Calculations on Sm8Pd7TlSb16 in I-4m2 with PBEsol (remark: 4f moments left out) yield a total magnetic moment per atom of 0.00 Bohr magnetons per atom. Calculations on CrICl2 in C2/m, monoclinic with rev-vdW-DF2 (remark: the magnetic order is undecided) yield a total magnetic moment per atom of 0.75 Bohr magnetons per atom. Calculations on Li2SrGeTe4 in I-42m, tetragonal with HSE06+D3 yield a total magnetic moment per atom of 0.00 Bohr magnetons per atom. With r²SCAN+rVV10, we obtain for Ca4CuGa3 in Pmm2 a total magnetic moment per atom of 0.00 Bohr magnetons per atom. With r2SCAN, we obtain for Zr2BN in Cmcm, orthorhombic a total magnetic moment per atom of 0.00 Bohr magnetons per atom. With r²SCAN+U, we obtain for Ca4MnF10 in R-3m, rhombohedral a total magnetic moment per atom of 0.00 Bohr magnetons per atom. Calculations on Al5Ge in Cmmm, orthorhombic with r2SCAN yield a total magnetic moment per atom of 0.00 Bohr magnetons per atom. Calculations on SrSn3Se4 in R3m, rhombohedral with r²SCAN+rVV10 yield a total magnetic moment per atom of 0.00 Bohr magnetons per atom. With r2SCAN, we obtain for CaRh3 in C2/m, monoclinic a total magnetic moment per atom of 0.00 Bohr magnetons per atom. With r²SCAN+rVV10, we obtain for ScTi2N2 in R-3m, rhombohedral a total magnetic moment per atom of 0.00 Bohr magnetons per atom. With r²SCAN+rVV10, we obtain for CsSc(SeO3)2 in P63, hexagonal a total magnetic moment per atom of 0.00 Bohr magnetons per atom. With r2SCAN, we obtain for Ag2In2Te3S in C2 a total magnetic moment per atom of 0.00 Bohr magnetons per atom. Calculations on Sn7WO16 in R-3, rhombohedral with r2SCAN (remark: the magnetic order is undecided) yield a total magnetic moment per atom of 0.07 Bohr magnetons per atom. Calculations on Li3Zn2SbO6 in C2/m, monoclinic with r2SCAN yield a total magnetic moment per atom of 0.00 Bohr magnetons per atom. With r²SCAN+U, we obtain for Pb8Ti8O23 in Pm, monoclinic a total magnetic moment per atom of 0.00 Bohr magnetons per atom. With r²SCAN+rVV10, we obtain for SmRh2Zn3 in P6/mmm, hexagonal (remark: 4f moments left out) a total magnetic moment per atom of 0.00 Bohr magnetons per atom. With r2SCAN, we obtain for Y2Bi2O7 in P21, monoclinic a total magnetic moment per atom of 0.00 Bohr magnetons per atom. With r2SCAN, we obtain for LiPd3Si2 in P21/m, monoclinic a total magnetic moment per atom of 0.00 Bohr magnetons per atom. Calculations on Sc3Zr5N8 in R-3m, rhombohedral with r2SCAN yield a total magnetic moment per atom of 0.00 Bohr magnetons per atom. Calculations on V3MoO4(AsO4)4 in P2 with r²SCAN+rVV10 yield a total magnetic moment per atom of 0.00 Bohr magnetons per atom. Calculations on MnRuSn4 in I422, tetragonal with r2SCAN (remark: the magnetic order is undecided) yield a total magnetic moment per atom of 0.56 Bohr magnetons per atom. Calculations on orthorhombic KMgCl3 with r²SCAN+rVV10 yield a total magnetic moment per atom of 0.00 Bohr magnetons per atom. With LDA, we obtain for Nb5Te4 in I4/m, tetragonal a total magnetic moment per atom of 0.00 Bohr magnetons per atom. Calculations on Ni2TiO4 in Fd-3m, cubic with HSE06 (remark: the magnetic order is undecided) yield a total magnetic moment per atom of 0.57 Bohr magnetons per atom. With r²SCAN+rVV10, we obtain for MgIn2GeN4 in Pc, monoclinic a total magnetic moment per atom of 0.00 Bohr magnetons per atom. With r2SCAN, we obtain for Ni6Si2B in P-62m, hexagonal a total magnetic moment per atom of 0.00 Bohr magnetons per atom. With r2SCAN, we obtain for NdMnIrSi2 in I-4m2, tetragonal (remark: 4f moments left out) a total magnetic moment per atom of 0.00 Bohr magnetons per atom. With r²SCAN+rVV10, we obtain for Hg8Zn3VSe12 in P1, triclinic (remark: the magnetic order is undecided) a total magnetic moment per atom of 0.12 Bohr magnetons per atom. With r2SCAN, we obtain for Li3SbO4 in P2/c, monoclinic a total magnetic moment per atom of 0.00 Bohr magnetons per atom. Calculations on SrMg3O4 in Pm-3m with r2SCAN yield a total magnetic moment per atom of 0.00 Bohr magnetons per atom. Calculations on Sc3Ir in Pnma, orthorhombic with r2SCAN yield a total magnetic moment per atom of 0.00 Bohr magnetons per atom. With r²SCAN+rVV10, we obtain for BaSr3Sb2O in I4mm a total magnetic moment per atom of 0.00 Bohr magnetons per atom.